Simulation summary

cubic V8C7 (vanadium carbide) (space group P4332, #212), Br(i) center by DFT (r2SCAN) => Br binding energy (one added atom) -4.37 eV, excess volume of the cell with one added Br atom over the pristine cell 17.0 Å³, total magnetic moment of the cell with one extra Br atom relative to the pristine cell 0.00 μB
monoclinic SrAl2O4 (strontium aluminum oxide) (space group P21, #4), Br(i) center by DFT (r2SCAN) => Br binding energy (one added atom) -2.42 eV, excess volume of the cell with one added Br atom over the pristine cell 15.4 Å³, total magnetic moment of the cell with one extra Br atom relative to the pristine cell 1 μB
cubic ordered Hf0.25Ti0.75N (space group Pm-3m, #221), Br(i) center by DFT (r2SCAN) (remark: with the framework broken) => Br binding energy (one added atom) -9.19 eV
tetragonal Cs2K2TeO5 (space group P42/mnm, #136), Br(i) center by DFT (r2SCAN) (remark: may include the filling of a band) => Br binding energy (one added atom) -0.42 eV
orthorhombic HfTi2N2 (hafnium titanium nitride) (space group Immm, #71), Br(i) center by DFT (r2SCAN) => Br binding energy (one added atom) -1.84 eV, excess volume of the cell with one added Br atom over the pristine cell 15.1 Å³, total magnetic moment of the cell with one extra Br atom relative to the pristine cell 0.00 μB
cubic ScHf3N4 (scandium hafnium nitride) (space group Pm-3m, #221), Br(i) center by DFT (r2SCAN) (remark: with one N atom pushed out of its site, with the framework broken) => Br binding energy (one added atom) -9.65 eV
monoclinic Hf3C2O (space group C2/m, #12), Br(i) center by DFT (r2SCAN) (remark: with one O atom pushed out of its site, with the framework broken) => Br binding energy (one added atom) -4.50 eV